CuMnSbO6 (P42nm) was studied in r2SCAN+U, where its elastic stiffness C11 equals 268 GPa, its elastic stiffness C12 equals 193 GPa, its elastic stiffness C13 equals 141 GPa, its elastic stiffness C33 equals 453 GPa, its elastic stiffness C44 equals 123 GPa and its elastic stiffness C66 equals 204 GPa.

Within r2SCAN meta-GGA, AsP4Y (P2_1/m, monoclinic) is found to have a V/N of 21 Å³ per atom.